Relaxed structures from a DFT study of one triplet O2 molecule in amorphous MgSiO3

They can include metastable forms, forms that only their symmetry keeps from distorting, and reference structures, such as a clean host or a free molecule. Many lattices were held, and may come from another functional. Learned potentials proposed many of the starting structures, and made any amorphous part.

A cell of the film with one added O2 (22 Mg, 68 O and 22 Si atoms, net moment 2 μB), relaxed in r2SCAN+rVV10:
112
Lattice="11.1061 0.2487 0.2754 0.2443 10.8023 -0.1162 0.2695 -0.1148 10.902" pbc="T T T"
O 7.786 10.382 0.164
Si 4.977 7.34 0.252
O 10.281 9.788 0.311
O 5.759 8.723 0.423
O 4.866 2.967 0.516
O 10.116 6.707 0.544
O 5.831 6.05 0.634
Si 3.84 1.717 0.733
Mg 8.676 8.461 0.692
O 4.63 0.357 0.826
O 0.769 3.023 0.832
O 9.208 1.567 0.867
O 9.21 4.203 0.981
O 1.43 6.729 0.958
Mg 3.798 9.604 1.235
Mg 7.594 2.847 1.296
O 3.767 7.567 1.338
O 1.089 3.957 1.574
Si 9.435 5.651 1.607
Mg 6.483 10.51 1.649
O 3.391 5.005 1.738
O 8.055 6.506 1.734
Si 2.721 6.41 1.909
Si 6.583 5.862 2.062
O 3.145 2.163 2.166
Mg 10.268 2.365 2.243
O 6.561 4.312 2.394
O 2.576 10.489 2.42
O 6.766 1.462 2.493
Mg 4.574 3.748 2.508
O 7.71 9.081 2.61
Si 2.159 1.174 3.144
O 10.113 5.549 3.054
O 5.175 9.493 3.074
O 0.621 1.71 3.241
O 6.049 6.883 3.241
O 2.376 6.734 3.442
Si 6.416 8.524 3.459
O 8.943 2.343 3.714
Si 7.451 1.745 3.909
O 10.062 7.936 4.221
Mg 3.524 9.948 4.258
O 4.49 4.303 4.433
Mg 0.988 7.708 4.376
Si 9.792 6.359 4.463
Mg 8.857 9.453 4.492
O 2.933 1.132 4.573
O 6.488 2.667 4.817
O 7.544 0.396 4.87
Mg 3.019 5.501 4.947
O 1.647 9.501 4.864
O 6.951 8.471 4.996
Mg 10.356 1.901 5.121
O 8.475 5.793 5.162
O 11.159 6.04 5.327
O 10.28 10.681 5.252
Si 5.449 3.655 5.538
O 1.855 3.915 5.469
Mg 6.677 6.511 5.542
O 4.291 8.954 5.76
Si 0.564 10.211 5.817
Si 0.406 4.447 5.893
O 2.049 7.085 6
Mg 2.384 2.117 6.132
O 10.295 3.668 6.081
O 0.611 0.999 6.385
O 6.383 4.656 6.405
O 4.463 6.456 6.383
Si 7.51 0.666 6.539
Si 3.466 7.758 6.453
O 4.484 2.797 6.601
Mg 8.386 4.141 6.605
O 5.835 0.599 6.746
Mg 6.147 9.165 6.723
O 8.312 1.995 6.922
O 8.038 10.022 7.089
Mg 0.604 7.258 7.441
O 11.422 9.553 7.429
O 0.598 5.023 7.454
O 6.947 7.202 7.46
O 9.707 7.51 7.519
Si 4.861 1.549 7.608
O 3.361 0.917 7.844
O 3.064 8.274 7.947
Mg 5.514 5.825 7.982
Mg 9.577 9.411 8.091
Si 8.381 6.944 8.262
Mg 10.596 1.474 8.388
O 1.941 2.877 8.356
O 8.485 5.32 8.451
O 5.371 9.457 8.575
Si 0.755 3.963 8.699
Si 2.318 1.4 9.046
O 5.549 1.877 9.009
O 10.548 3.308 9.132
Si 4.067 8.683 9.138
O 1.04 0.483 9.206
O 5.261 4.462 9.222
O 9.401 0.269 9.295
O 0.874 7.494 9.407
O 4.669 7.167 9.622
O 8.3 7.957 9.589
Mg 6.91 9.41 9.754
Si 5.852 3.216 9.946
Mg 8.962 4.09 9.882
Mg 1.179 9.435 9.866
O 1.105 4.9 9.955
O 7.403 3.143 10.347
O 3.172 9.333 10.301
O 3.029 1.65 10.447
Si 0.816 6.39 10.548
Si 9.3 0.102 10.911

A cell of the film with one added O2 (22 Mg, 68 O and 22 Si atoms, net moment 2 μB), relaxed in r2SCAN+rVV10:
112
Lattice="11.1061 0.2487 0.2754 0.2443 10.8023 -0.1162 0.2695 -0.1148 10.902" pbc="T T T"
O 7.758 10.369 0.103
Si 4.928 7.274 0.235
O 5.679 8.68 0.378
O 4.874 2.931 0.499
O 10.114 6.584 0.487
O 5.797 6 0.636
Mg 8.656 8.402 0.611
Si 3.839 1.691 0.722
O 4.615 0.32 0.799
O 9.26 1.465 0.837
O 1.377 6.644 1.018
O 9.367 4.061 1.081
Mg 3.765 9.56 1.181
Mg 7.62 2.745 1.302
O 3.715 7.503 1.313
Si 9.492 5.566 1.628
Mg 6.474 10.435 1.621
O 8.065 6.332 1.673
O 3.336 4.93 1.793
Si 2.693 6.341 1.936
Si 6.581 5.762 2.039
O 3.183 2.136 2.171
Mg 10.283 2.398 2.181
O 0.309 9.087 2.255
O 6.549 4.212 2.371
O 7.673 8.918 2.432
O 2.615 10.467 2.433
O 6.813 1.361 2.486
Mg 4.559 3.697 2.513
O 10.573 10.21 2.7
Si 2.192 1.165 3.132
O 10.181 5.589 3.069
O 5.203 9.419 3.064
O 0.657 1.733 3.158
O 6.079 6.779 3.24
Si 6.456 8.437 3.395
O 2.388 6.718 3.467
O 8.983 2.275 3.704
Si 7.494 1.664 3.9
Mg 3.55 9.906 4.241
O 4.494 4.217 4.445
Mg 0.998 7.692 4.387
O 10.048 7.888 4.395
Si 9.812 6.298 4.52
O 2.933 1.101 4.576
O 6.506 2.58 4.797
O 7.596 0.333 4.876
Mg 3.023 5.435 4.937
O 6.99 8.397 4.94
Mg 8.869 9.351 4.914
O 1.678 9.46 4.951
Mg 10.428 1.831 5.088
O 8.489 5.683 5.165
O 11.164 5.941 5.382
O 10.329 10.646 5.434
Si 5.468 3.563 5.532
O 1.882 3.852 5.506
Mg 6.676 6.42 5.48
O 4.311 8.882 5.73
Si 0.43 4.358 5.944
Si 0.638 10.17 5.95
O 2.038 7.024 6.001
O 10.33 3.56 6.138
Mg 2.443 2.072 6.165
O 0.701 0.963 6.439
O 6.389 4.582 6.39
O 4.452 6.392 6.364
Si 3.463 7.703 6.427
Si 7.539 0.615 6.541
O 4.523 2.694 6.609
Mg 8.394 4.067 6.61
Mg 6.154 9.077 6.678
O 5.878 0.502 6.792
O 8.285 1.963 6.942
O 8.122 9.914 6.966
O 0.393 9.263 7.311
Mg 0.599 7.131 7.435
O 6.955 7.135 7.398
O 0.625 4.956 7.504
O 9.71 7.489 7.514
Si 4.903 1.469 7.646
O 3.406 0.846 7.909
Mg 5.515 5.764 7.945
O 3.062 8.247 7.911
Si 8.374 6.898 8.229
Mg 9.591 9.375 8.169
O 1.975 2.818 8.345
Mg 10.581 1.494 8.358
O 8.506 5.28 8.444
O 5.382 9.374 8.529
Si 0.803 3.893 8.746
O 5.61 1.822 9.031
Si 2.319 1.347 9.066
Si 4.071 8.622 9.107
O 9.287 0.349 9.191
O 1.018 0.462 9.192
O 10.574 3.274 9.176
O 5.302 4.408 9.198
O 0.949 7.318 9.382
O 8.251 7.913 9.55
O 4.642 7.094 9.594
Mg 1.177 9.324 9.569
Mg 6.864 9.361 9.753
Mg 9.003 4.083 9.907
Si 5.891 3.18 9.952
O 1.171 4.748 10.054
O 3.155 9.296 10.24
O 7.44 3.15 10.386
O 2.963 1.641 10.496
Si 0.848 6.268 10.566
Si 9.515 10.873 10.679
O 10.487 9.558 10.867

A cell of the film with one added O2 (22 Mg, 68 O and 22 Si atoms, net moment 2 μB), relaxed in r2SCAN+rVV10:
112
Lattice="10.9945 -0.0301 -0.0708 -0.03 10.5955 -0.1813 -0.0711 -0.1812 11.2351" pbc="T T T"
O 2.763 8.216 -0.047
Mg 2.591 1.458 0.086
Si 1.16 4.556 0.211
O 4.029 -0.006 0.27
O 4.273 3.89 0.391
Mg 6.764 1.363 0.514
Si 9.46 3.472 0.634
O 8.288 4.569 0.9
Si 3.431 9.345 0.939
O 10.345 9.522 0.968
O 10.899 4.051 1.097
O 9.07 1.991 1.231
O 8.312 7.189 1.229
O 2.096 5.461 1.259
O 6.928 10.287 1.36
Mg 4.194 5.805 1.497
O 6.094 5.711 1.635
O 4.71 8.687 1.745
Si 7.689 5.877 1.811
O 3.135 2.071 1.899
Si 4.39 3.087 1.854
Mg 8.581 8.969 1.924
O 5.859 2.391 2.02
O 2.363 9.905 2.033
Si 5.921 9.6 2.406
Mg 0.487 10.177 2.536
Si 9.508 1.514 2.833
Si 1.747 6.009 2.813
O 0.536 7.098 2.776
O 0.129 1.558 2.919
O 4.172 4.284 2.885
Mg 3.403 0.646 3.217
O 3.152 6.769 3.23
O 9.065 0.024 3.26
O 7.865 5.44 3.408
O 6.843 8.761 3.41
Mg 5.893 4.818 3.508
O 5.272 0.165 3.585
Mg 6.769 1.683 3.733
O 8.648 2.589 3.651
O 1.405 4.783 3.748
Mg 1.213 2.88 3.814
O 9.178 7.934 3.828
Si 10.741 7.634 4.031
O 0.409 9.216 4.314
O 5.45 6.385 4.526
Mg 7.299 7.145 4.495
O 2.506 1.64 4.59
Si 3.958 6.961 4.749
O 6.312 3.349 4.815
Mg 8.437 9.652 4.797
Mg 8.428 4.096 4.853
O 4.041 8.494 5.238
Mg 5.509 9.884 5.274
O 0.025 6.688 5.354
O 7.376 0.701 5.508
O 0.412 3.366 5.656
Mg 1.295 5.192 5.727
O 3.115 6.077 5.838
O 7.032 8.605 5.939
Si 0.195 9.777 5.927
O 10.875 0.769 5.961
Si 3.189 1.681 6.035
O 3.978 3.129 6.214
O 8.091 5.932 6.161
O 4.127 0.447 6.29
Si 5.585 3.311 6.259
O 9.783 9.057 6.255
O 8.614 3 6.541
Si 0.432 2.162 6.716
Mg 9.739 7.137 6.703
Si 7.717 1.662 6.789
O 1.458 9.425 6.758
O 5.722 4.794 6.904
Mg 3.341 9.346 6.956
O 2.024 1.859 7.189
O 6.237 2.228 7.255
Si 7.034 5.657 7.38
Mg 3.768 5.304 7.514
Si 6.588 8.515 7.491
O 5.335 9.463 7.741
O 1.834 4.69 7.848
O 10.52 5.814 7.922
O 6.221 6.97 7.858
O 8.34 0.846 8.046
O 10.863 2.534 8.109
Mg 9.502 4.007 8.08
O 7.874 8.863 8.45
O 7.813 4.95 8.586
Si 0.962 5.757 8.725
Mg 2.422 3.024 8.809
O 2.02 7.004 8.778
O 3.018 9.419 8.956
O 4.173 4.194 9.073
Si 8.003 10.365 9.059
Mg 4.721 -0.139 9.608
Si 2.064 8.377 9.681
Mg 10.532 1.645 9.769
O 3.833 1.771 9.764
O 0.474 8.707 9.91
O 9.462 -0.143 10.067
O 6.733 0.151 10.077
Si 4.698 3.122 10.147
O 9.303 3.141 10.245
Mg 7.496 4.191 10.273
O 0.626 5.384 10.275
O 6.248 2.797 10.409
O 5.133 6.654 10.498
O 5.781 7.696 10.531
O 1.639 3.075 10.676
Si 10.725 9.803 10.746
O 0.715 0.558 10.966

A cell of the film with one added O2 (22 Mg, 68 O and 22 Si atoms, net moment 2 μB), relaxed in r2SCAN+rVV10:
112
Lattice="10.9945 -0.0301 -0.0708 -0.03 10.5955 -0.1813 -0.0711 -0.1812 11.2351" pbc="T T T"
O 2.741 8.207 -0.054
Mg 2.557 1.454 0.079
Si 1.135 4.551 0.205
O 3.998 -0.012 0.262
O 4.25 3.882 0.388
Mg 6.732 1.354 0.507
Si 9.434 3.463 0.624
O 8.261 4.56 0.892
Si 3.405 9.338 0.931
O 10.321 9.517 0.967
O 10.872 4.044 1.087
O 9.044 1.984 1.224
O 8.285 7.18 1.221
O 2.069 5.458 1.254
O 6.9 10.279 1.352
Mg 4.167 5.796 1.498
O 6.068 5.701 1.633
O 4.682 8.681 1.739
Si 4.364 3.077 1.85
Si 7.663 5.867 1.805
O 3.108 2.062 1.893
Mg 8.553 8.96 1.919
O 5.832 2.38 2.017
O 2.337 9.897 2.027
Si 5.896 9.591 2.4
Mg 0.462 10.17 2.533
Si 9.48 1.507 2.826
Si 1.719 6.005 2.807
O 0.511 7.097 2.771
O 0.101 1.55 2.914
O 4.145 4.274 2.883
Mg 3.378 0.639 3.212
O 3.126 6.761 3.225
O 9.032 0.019 3.254
O 7.841 5.431 3.403
O 6.82 8.749 3.398
Mg 5.869 4.806 3.504
O 5.249 0.155 3.582
O 8.623 2.583 3.646
Mg 6.747 1.673 3.729
O 1.375 4.778 3.741
Mg 1.187 2.875 3.805
O 9.152 7.927 3.821
Si 10.716 7.63 4.026
O 0.381 9.212 4.312
O 5.423 6.376 4.521
Mg 7.272 7.136 4.487
O 2.481 1.637 4.582
Si 3.932 6.951 4.744
O 6.287 3.337 4.811
Mg 8.406 4.089 4.849
Mg 8.408 9.644 4.789
O 4.01 8.485 5.233
Mg 5.476 9.876 5.273
O 0 6.684 5.35
O 7.355 0.693 5.508
O 0.383 3.361 5.648
Mg 1.267 5.186 5.72
O 3.089 6.066 5.831
O 7.001 8.596 5.927
Si 0.163 9.773 5.924
O 10.844 0.765 5.958
Si 3.161 1.676 6.029
O 3.953 3.122 6.212
O 8.065 5.925 6.157
O 9.751 9.051 6.25
O 4.095 0.439 6.283
Si 5.561 3.299 6.255
O 8.589 2.994 6.54
Si 0.403 2.158 6.71
Mg 9.712 7.131 6.698
Si 7.694 1.654 6.789
O 1.424 9.42 6.758
O 5.699 4.782 6.899
Mg 3.306 9.338 6.949
O 1.995 1.855 7.181
O 6.212 2.216 7.252
Si 7.007 5.651 7.374
Mg 3.744 5.287 7.505
Si 6.556 8.507 7.479
O 5.305 9.457 7.728
O 1.807 4.683 7.842
O 6.187 6.962 7.846
O 10.492 5.807 7.915
O 8.319 0.842 8.051
O 10.837 2.531 8.104
Mg 9.475 4.005 8.081
O 7.841 8.854 8.437
O 7.786 4.949 8.584
Si 0.934 5.75 8.719
Mg 2.39 3.017 8.806
O 1.99 6.999 8.771
O 2.989 9.412 8.949
O 4.148 4.187 9.069
Si 7.969 10.351 9.054
Mg 4.689 -0.147 9.6
Mg 10.472 1.62 9.743
Si 2.038 8.369 9.676
O 3.804 1.763 9.757
O 0.449 8.701 9.911
O 9.425 -0.164 10.066
O 6.699 0.138 10.069
Si 4.669 3.112 10.143
O 9.271 3.132 10.236
Mg 7.462 4.184 10.268
O 0.597 5.377 10.268
O 6.22 2.785 10.402
O 5.16 6.656 10.501
O 5.793 7.707 10.551
O 1.627 3.075 10.676
Si 10.696 9.797 10.744
O 0.676 0.559 10.951

A cell of the film with one added O2 (22 Mg, 68 O and 22 Si atoms, net moment 2 μB), relaxed in r2SCAN+rVV10:
112
Lattice="10.9945 -0.0301 -0.0708 -0.03 10.5955 -0.1813 -0.0711 -0.1812 11.2351" pbc="T T T"
O 2.903 8.265 0.023
Mg 2.684 1.593 0.182
Si 1.077 4.49 0.217
O 4.096 0.107 0.315
O 4.015 3.24 0.338
Si 9.353 3.397 0.538
Mg 6.806 1.453 0.572
O 8.27 4.579 0.742
O 6.203 5.93 0.888
O 10.41 9.497 0.926
O 10.803 3.942 1.046
Si 3.515 9.44 0.97
O 2 5.363 1.249
O 8.906 1.993 1.288
O 8.501 7.171 1.297
O 6.927 10.39 1.453
Si 7.682 5.886 1.638
O 4.786 8.669 1.755
Si 4.338 3.137 1.923
Mg 8.675 8.957 1.926
Mg 4.681 6.534 2.005
O 5.765 2.379 2.149
O 2.44 9.963 2.059
O 3.023 2.245 2.34
Mg 0.513 10.29 2.449
Si 5.996 9.597 2.473
O 4.361 4.595 2.576
Si 1.731 5.963 2.761
O 0.482 7.015 2.79
Si 9.436 1.511 2.864
O 0.057 1.64 2.9
O 7.559 5.373 3.205
O 9.117 -0.024 3.278
O 3.025 6.888 3.254
O 6.975 8.685 3.342
Mg 3.432 0.613 3.37
O 5.265 0.045 3.696
O 8.501 2.489 3.728
Mg 6.663 1.607 3.784
Mg 1.384 2.81 3.757
Mg 5.783 4.749 3.797
O 1.536 4.753 3.763
O 9.251 7.799 3.973
O 5.328 6.583 4.137
Si 10.843 7.655 4.074
O 0.423 9.317 4.195
Mg 7.355 7.055 4.482
O 2.351 1.352 4.742
Si 3.876 7.032 4.738
Mg 8.377 9.548 4.778
O 6.079 3.219 4.935
Mg 8.187 3.967 4.91
O 3.958 8.528 5.299
O 7.211 0.552 5.533
O 9.962 4.93 5.495
O 0.462 6.979 5.461
Mg 5.479 9.861 5.485
O 0.743 3.351 5.666
Mg 1.452 5.204 5.715
Si 0.149 9.993 5.721
O 10.845 0.942 5.805
O 7.513 5.618 5.924
O 3.271 6.058 5.89
O 7.021 8.469 5.946
Si 3.04 1.54 6.167
O 9.772 9.287 6.161
O 3.776 3.008 6.285
O 4.053 0.379 6.441
Si 5.374 3.19 6.403
O 8.386 2.838 6.55
Si 0.424 2.221 6.729
O 9.826 4.986 6.73
O 1.271 9.439 6.729
Si 7.532 1.5 6.814
Mg 10.845 7.942 7.048
Mg 3.218 9.326 6.978
O 5.461 4.663 7.073
O 6.065 2.074 7.335
O 1.907 1.714 7.356
Si 6.842 5.528 7.373
Si 6.635 8.424 7.519
O 5.421 9.449 7.711
Mg 3.729 5.556 7.788
O 1.786 4.749 7.88
O 6.124 6.903 7.901
O 8.252 0.76 8.051
O 10.72 2.54 8.055
O 10.739 6.482 8.162
Mg 8.999 3.464 8.346
O 7.882 8.796 8.515
O 7.628 4.879 8.63
Mg 2.467 3.075 8.761
Si 1.03 5.838 8.835
O 2.327 6.907 8.946
O 3.097 9.394 8.947
Si 8.053 10.309 9.112
O 4.125 4.273 9.282
Mg 4.803 -0.112 9.54
O 3.89 1.715 9.475
Mg 10.868 1.733 9.828
Si 2.228 8.347 9.758
O 9.56 10.389 9.809
O 0.623 8.664 9.885
Si 4.682 2.998 10.111
O 6.81 0.14 10.165
O 9.33 2.883 10.211
O 0.592 5.351 10.303
O 6.244 2.9 10.456
Mg 6.863 4.755 10.476
O 1.507 3.001 10.592
Si 10.821 9.764 10.708
O 0.864 0.48 11.019

A cell of the film with one added O2 (22 Mg, 68 O and 22 Si atoms, net moment 2 μB), relaxed in r2SCAN+rVV10:
112
Lattice="10.9945 -0.0301 -0.0708 -0.03 10.5955 -0.1813 -0.0711 -0.1812 11.2351" pbc="T T T"
O 2.978 8.25 0.026
Mg 2.686 1.62 0.127
Si 1.055 4.554 0.127
O 4.012 3.285 0.286
O 4.107 0.13 0.364
Mg 6.805 1.481 0.578
Si 9.376 3.408 0.552
O 8.327 4.628 0.779
O 10.836 3.954 1.011
O 6.255 5.94 0.985
Si 3.52 9.44 0.988
O 10.397 9.572 0.951
O 1.97 5.427 1.174
O 8.899 2.025 1.324
O 8.533 7.239 1.44
O 6.933 10.371 1.429
Si 7.747 5.916 1.713
O 4.798 8.68 1.787
Mg 8.611 9.117 1.781
Si 4.3 3.161 1.871
Mg 4.656 6.559 1.994
O 2.434 9.934 2.082
O 5.765 2.472 2.167
O 3.007 2.236 2.261
O 4.284 4.62 2.519
Si 6.002 9.617 2.489
Mg 0.507 10.243 2.538
Si 1.72 5.955 2.722
O 0.441 6.985 2.75
Si 9.443 1.523 2.897
O 0.06 1.611 2.91
O 3.009 6.889 3.247
O 9.081 -0.011 3.295
Mg 3.44 0.636 3.331
O 7.627 5.361 3.273
O 6.971 8.733 3.402
Mg 5.818 4.658 3.608
O 5.285 0.106 3.665
Mg 1.393 2.795 3.698
O 1.532 4.728 3.71
Mg 6.682 1.654 3.82
O 8.534 2.52 3.771
O 5.34 6.493 4.112
Si 10.822 7.561 4.067
O 9.217 7.628 4.248
O 0.339 9.205 4.247
Mg 7.273 7.072 4.504
O 2.41 1.418 4.703
Si 3.895 6.993 4.724
Mg 8.427 9.569 4.82
O 6.117 3.281 4.928
Mg 8.259 4.033 4.959
O 4.064 8.477 5.3
O 0.399 6.811 5.418
Mg 5.516 9.868 5.434
O 7.216 0.57 5.548
O 0.717 3.242 5.622
Mg 1.45 5.137 5.692
O 10.843 0.781 5.838
O 10.068 4.695 5.818
O 3.268 6.021 5.855
Si 0.183 9.806 5.871
O 7.03 8.488 6.001
Si 3.082 1.554 6.141
O 7.769 5.834 6.126
O 3.798 3.048 6.291
O 9.771 9.168 6.285
O 4.118 0.403 6.374
Si 5.396 3.253 6.389
Mg 9.762 7.235 6.516
O 8.342 2.868 6.577
Si 0.417 2.092 6.703
O 1.479 9.506 6.675
Si 7.505 1.522 6.833
O 5.546 4.745 7.009
Mg 3.324 9.341 7.001
O 9.91 4.87 7.071
O 1.941 1.722 7.322
O 6.045 2.121 7.338
Si 6.89 5.588 7.463
Si 6.604 8.457 7.566
O 5.4 9.484 7.742
O 1.718 4.817 7.82
Mg 3.706 5.593 7.757
O 10.706 2.442 8.023
O 6.11 6.937 7.976
O 8.229 0.774 8.063
O 10.742 6.715 8.067
Mg 8.999 3.434 8.368
O 7.861 8.806 8.554
Mg 2.432 3.126 8.695
O 7.627 4.895 8.72
Si 0.974 5.955 8.748
O 2.334 6.917 8.958
O 3.124 9.411 8.989
Si 8.069 10.324 9.129
O 4.127 4.258 9.189
O 3.882 1.709 9.47
Mg 4.802 -0.104 9.588
Mg 10.873 1.736 9.815
Si 2.247 8.353 9.772
O 9.572 10.403 9.824
O 0.664 8.656 10.011
Si 4.678 3.006 10.058
O 6.827 0.16 10.187
O 9.324 2.875 10.229
O 0.502 5.386 10.199
O 6.234 2.918 10.454
O 1.505 3.059 10.522
Mg 6.879 4.754 10.555
Si 10.846 9.795 10.728
O 0.874 0.521 11.013

A cell of the film with one added O2 (22 Mg, 68 O and 22 Si atoms, net moment 2 μB), relaxed in r2SCAN+rVV10:
112
Lattice="10.9945 -0.0301 -0.0708 -0.03 10.5955 -0.1813 -0.0711 -0.1812 11.2351" pbc="T T T"
O 2.96 8.296 0.046
Mg 2.706 1.644 0.101
Si 1.091 4.557 0.141
O 4.074 3.347 0.243
O 4.104 0.156 0.355
Mg 6.833 1.447 0.548
Si 9.358 3.438 0.56
O 8.293 4.648 0.697
O 6.205 5.997 0.817
O 10.836 3.978 1
Si 3.522 9.477 1.003
O 10.423 9.577 0.992
O 8.491 7.287 1.137
O 2.041 5.32 1.239
O 8.89 2.06 1.349
O 6.965 10.386 1.432
Si 7.698 6.004 1.548
Si 4.396 3.188 1.828
O 4.795 8.695 1.77
Mg 8.665 9.021 1.902
Mg 4.723 6.543 2.012
O 5.82 2.418 2.068
O 2.466 9.998 2.118
O 3.052 2.299 2.199
O 4.445 4.615 2.535
Si 5.995 9.641 2.451
Mg 0.54 10.225 2.562
O 0.493 6.937 2.714
Si 1.771 5.92 2.751
Si 9.465 1.533 2.877
O 0.084 1.601 2.879
O 7.579 5.547 3.111
O 9.07 0.029 3.31
Mg 3.466 0.734 3.342
O 3.054 6.853 3.255
O 6.91 8.729 3.376
Mg 1.441 2.828 3.499
O 5.277 0.124 3.638
Mg 5.957 4.645 3.715
Mg 6.712 1.661 3.772
O 8.622 2.569 3.796
O 1.554 4.718 3.783
O 9.179 7.852 3.812
Si 10.743 7.532 3.96
O 5.356 6.46 4.227
O 0.436 9.103 4.256
Mg 7.307 7.087 4.435
O 2.412 1.627 4.672
O 5.828 3.069 4.83
Si 3.897 6.983 4.754
Mg 8.389 9.577 4.772
Mg 9.278 3.7 5.199
O 0.021 6.595 5.295
O 4.022 8.482 5.301
Mg 5.459 9.875 5.376
O 7.194 0.548 5.519
O 0.233 3.264 5.605
Mg 1.35 5.144 5.744
O 10.85 0.675 5.787
O 3.176 6.058 5.876
O 6.977 8.507 5.934
Si 0.172 9.696 5.854
Si 3.028 1.634 6.137
O 7.96 6.02 6.221
O 9.737 9.038 6.18
O 4.012 0.426 6.313
Si 5.353 3.225 6.35
O 3.736 3.096 6.497
O 8.293 2.825 6.579
Mg 9.708 7.15 6.645
Si 0.269 2.031 6.681
O 1.417 9.394 6.739
Si 7.44 1.48 6.809
O 5.635 4.762 6.796
O 10.002 4.855 6.843
Mg 3.291 9.355 6.998
O 1.824 1.802 7.251
O 6.008 2.112 7.329
Si 6.919 5.604 7.396
Si 6.556 8.451 7.495
Mg 3.786 5.645 7.732
O 5.366 9.498 7.693
O 1.737 4.844 7.843
O 6.046 6.92 7.895
O 10.543 2.263 8.01
O 8.161 0.777 8.08
O 10.025 4.835 8.114
O 10.891 6.864 8.133
Mg 8.757 3.168 8.478
O 7.832 8.78 8.473
Mg 2.518 3.154 8.623
O 7.526 4.829 8.668
Si 1.067 6.003 8.805
O 2.428 6.956 8.975
O 3.113 9.468 8.99
O 4.244 4.275 9.123
Si 8.047 10.269 9.123
O 3.874 1.729 9.442
Mg 4.803 -0.103 9.583
Mg 10.924 1.772 9.822
Si 2.261 8.399 9.786
O 9.534 10.335 9.836
Si 4.725 3.003 10.014
O 0.682 8.687 10.03
O 6.798 0.095 10.174
O 9.338 2.816 10.267
O 0.62 5.48 10.275
O 6.285 2.867 10.377
O 1.522 3.086 10.483
Mg 6.801 4.768 10.487
Si 10.833 9.801 10.754
O 0.855 0.542 11.029

A cell of the film with one added O2 (22 Mg, 68 O and 22 Si atoms, net moment 2 μB), relaxed in r2SCAN+rVV10:
112
Lattice="10.9945 -0.0301 -0.0708 -0.03 10.5955 -0.1813 -0.0711 -0.1812 11.2351" pbc="T T T"
O 2.824 8.258 0.046
Mg 2.658 1.589 0.235
Si 1.08 4.486 0.23
O 4.048 0.095 0.339
O 4.04 3.205 0.333
Si 9.318 3.443 0.52
Mg 6.81 1.47 0.602
O 8.258 4.649 0.71
O 6.166 6.005 0.761
O 10.796 3.916 1.01
Si 3.462 9.429 0.993
O 10.435 9.515 1.021
O 8.474 7.269 1.169
O 8.874 2.052 1.31
O 1.978 5.366 1.279
Si 7.636 5.999 1.528
O 6.896 10.458 1.532
O 4.761 8.69 1.775
Si 4.332 3.159 1.923
Mg 4.719 6.559 2.008
Mg 8.694 8.959 2.005
O 2.419 9.976 2.106
O 5.759 2.425 2.223
O 3.011 2.276 2.341
O 4.374 4.635 2.535
Si 5.967 9.62 2.512
Mg 0.501 10.315 2.559
Si 1.795 5.975 2.803
O 0.563 7.056 2.844
Si 9.424 1.557 2.882
O 0.046 1.676 2.925
O 10.022 4.855 3.14
O 7.458 5.551 3.087
O 9.107 0.025 3.314
O 3.094 6.89 3.286
Mg 3.432 0.652 3.379
O 6.939 8.68 3.358
Mg 5.848 4.69 3.72
O 5.254 0.059 3.763
Mg 6.696 1.608 3.827
O 8.511 2.531 3.775
Mg 1.359 2.845 3.779
O 1.619 4.768 3.819
O 9.265 7.886 3.885
Si 10.846 7.687 4.094
O 9.84 5.05 4.339
O 5.352 6.482 4.297
O 0.447 9.322 4.314
Mg 7.352 7.057 4.493
O 2.354 1.429 4.748
Si 3.898 6.994 4.81
Mg 8.378 9.589 4.818
O 6.209 3.258 4.973
Mg 8.292 3.901 5.118
O 3.984 8.497 5.357
O 0.317 6.902 5.477
Mg 5.472 9.879 5.543
O 7.271 0.62 5.607
O 0.503 3.4 5.681
Mg 1.361 5.199 5.777
O 3.195 6.059 5.938
Si 0.134 9.908 5.882
O 10.865 0.87 5.965
O 7.77 5.645 6.019
O 7.034 8.502 5.96
Si 3.072 1.575 6.164
O 3.868 3.013 6.249
O 9.731 9.194 6.227
Si 5.456 3.219 6.414
O 4.008 0.359 6.464
O 8.521 2.865 6.725
Si 0.4 2.245 6.771
Si 7.612 1.538 6.921
O 1.22 9.283 6.875
O 5.548 4.713 7.033
Mg 3.183 9.286 7.014
Mg 10.631 7.697 7.094
O 1.933 1.794 7.321
O 6.129 2.127 7.382
Si 6.926 5.572 7.388
Si 6.648 8.447 7.536
O 5.437 9.471 7.739
Mg 3.759 5.469 7.758
O 1.876 4.664 7.91
O 6.144 6.922 7.873
O 10.611 5.979 7.954
O 8.269 0.702 8.117
O 10.812 2.594 8.144
Mg 9.255 3.808 8.382
O 7.891 8.769 8.559
O 7.663 4.946 8.675
Mg 2.471 3.013 8.821
Si 0.981 5.705 8.789
O 2.135 6.912 8.896
O 3.079 9.328 8.986
Si 8.031 10.279 9.183
O 4.213 4.231 9.269
O 3.908 1.676 9.474
Mg 4.777 -0.164 9.592
Si 2.135 8.318 9.769
Mg 10.797 1.711 9.87
O 0.53 8.642 9.923
O 9.512 10.388 9.924
Si 4.718 2.944 10.111
O 6.776 0.095 10.223
O 9.304 2.93 10.197
O 0.57 5.325 10.299
Mg 6.815 4.735 10.44
O 6.27 2.854 10.494
O 1.537 2.997 10.633
Si 10.797 9.763 10.783
O 0.849 0.472 11.032
